compound, system, theory, remark, energy of the reaction-path starting point relative to the neutral dangling bond and HF at infinite separation [eV], energy at the top of the minimum-energy path relative to the unreacted neutral dangling bond and isolated HF [eV], "EFS − E(DB⁰) − E(HF, gas) [eV]", reaction energy at infinite separation of reactants and products [eV]
"near-interface dangling-bond defect on a C atom bonded to three Si atoms, in SiO2 on the polar (0001)/(000-1) surfaces of 4H-SiC", "0.8 Å into the 4H-SiC from interface 2, the C face, (000-1), of 4H-SiC against SiO2, total charge 0, reaction: C• + HF → C-F + H", r2SCAN, one path at one site in one model; not checked against measurements, 0.51, 3.01, 2.10, 2.16